Compound  System  Method  Remark  Sm solution energy with bixbyite Sm₂O₃ as source and monoclinic HfO₂ as sink [eV per Sm]
slab model of the monoclinic Hf₀.₅Zr₀.₅O₂ (001) surface (P21/c, free-standing, 6 cation layers)  planes alternating Hf and Zr, 2×1 in-plane supercell, unpassivated, 2 Sm substituting Hf plus 1 O vacancy per 53 Å² surface cell, dopants mid-film  one-shot HSE06 on r2SCAN+rVV10 orbitals and geometries  not checked against measurements; includes a rearrangement of a face  0.557